Crystal & Case & Theory & Remark & Isotropic hyperfine parameter a for ²⁷Al [MHz] & ²⁷Al anisotropic hyperfine constant b (A∥ = a + 2b) [MHz] \\
\hline
α-Al$_2$O$_3$ & As atom occupying an Al lattice site, charge -1, spin 1/2, about C3 symmetry, nucleus: Al with 6 O at 1.79 to 1.99 Å, 3.94 Å from the atom with the most spin, mean of 3 alike & HSE06 hybrid DFT & the isotropic part lacks core polarization & 1.83 & 0.39 \\
2H-AlN & Ge atom occupying a N lattice site, charge 0, spin 1/2, about C1 symmetry, nucleus: Al with 4 N at 1.87 to 1.90 Å, 4.83 Å from the atom with the most spin & PBEsol on HSE06 geometries & rough, as it's sensitive to the k-mesh; the isotropic part lacks core polarization & 6.88 & 1.89 \\